Q: What does MGGAC give for CsTiSe2 (C2/c, no. 15) (ε_biax = -2% in the (100) plane)?
A: The net moment is 0.3 μB per atom.

Task: estimate the PBEsol result for Ba3Au2Zn2P4 (P-3m1, no. 164) (ε_biax = -2% in the (0001) plane) (remark: doubtful).
Answer: energy relative to the unstrained cell 7.560 meV/atom